Calculated properties

HSE06 run on CsMnP (space group P4/nmm) finished: calculated bandgap = 1.5 eV
r²SCAN+U run on bismuth nickelate (space group P2_1/m, #11) finished: enthalpy of formation = -1.2 eV per atom